ferroelectric lithium tantalate in R3c, no. 161, In-on-Ta substitution (In_Ta) by HSE06 hybrid DFT => most positive stable charge state 4 e, q_min (lowest stable charge state) -2 e